- Ti<sub>5</sub>Fe<sub>5</sub>RbF<sub>36</sub> in P2/m: r2SCAN+U cell volume per atom 20.0 Å³ per atom
- AcZr5Ga3 in P6/mmm: r²SCAN cell volume per atom 22.3 Å³ per atom
- Cd<sub>4</sub>CuO<sub>5</sub> in I4/m: r2SCANh cell volume per atom 12.2 Å³ per atom
- InFeMg<sub>3</sub>N<sub>4</sub> in P3m1: r²SCAN cell volume per atom 12.2 Å³ per atom
- Os<sub>2</sub>Al<sub>2</sub>Cu<sub>3</sub>SrO<sub>12</sub> in Pn-3: r2SCAN+U cell volume per atom 9.9 Å³ per atom
- Sc<sub>2</sub>LaN<sub>3</sub> in P-3m1: r²SCAN cell volume per atom 13.6 Å³ per atom
- CoBi<sub>2</sub>Te<sub>5</sub> in P-1: r2SCAN+rVV10 cell volume per atom 30.9 Å³ per atom
- HfNa<sub>2</sub>S<sub>3</sub> in C2/m: r²SCAN cell volume per atom 20.7 Å³ per atom
- FeYC in P4<sub>2</sub>/mmc: r²SCAN cell volume per atom 16.0 Å³ per atom
- CoGeS<sub>4</sub> in P1: r2SCAN+rVV10 cell volume per atom 19.0 Å³ per atom
- Cr<sub>2</sub>Fe<sub>2</sub>O<sub>9</sub> in P-1: r2SCAN+U+rVV10 cell volume per atom 12.6 Å³ per atom
- TiTl<sub>2</sub>O<sub>5</sub> in Pnma: HSE cell volume per atom 12.7 Å³ per atom
- In<sub>2</sub>Zn<sub>2</sub>Se<sub>5</sub> in C2: r2SCAN+rVV10 cell volume per atom 25.9 Å³ per atom
- PbTcNa<sub>2</sub> in P-6m2: r²SCAN cell volume per atom 25.1 Å³ per atom
- Ti<sub>5</sub>O<sub>8</sub> in Cmc2<sub>1</sub>: r2SCAN+U cell volume per atom 12.0 Å³ per atom
- SrY2BiSe6 in P1: r²SCAN cell volume per atom 30.7 Å³ per atom